Calculated properties

## bare W(110) versus amorphous Si3N4 with 4.3 NH2 and 4.3 NH per nm², initial uptake of bis(ethylbenzene)molybdenum after the inhibitor acetylacetone (enol) (100 Pa; a full layer wherever it stays), precursor supplied at 10 Pa
transition-state theory on optB88-vdW//r²SCAN+rVV10 (no better than guessing on published processes) results
remark: r2SCAN+rVV10 missed its lab check on sticking probabilities; first steps on ideal surfaces, not a film's selectivity; one patch of a glass that a learned potential made; the slab has a lower form; this approach missed its lab check on selectivity; uptake on Si3N4 is rough; uptake on W(110) may be too high
log10 of the uptake rate ratio of W(110) to Si3N4 at 150 °C: 1.8
log10 of the uptake rate ratio of W(110) to Si3N4 at 250 °C: 1.5
log10 of the uptake rate ratio of W(110) to Si3N4 at 350 °C: 1.2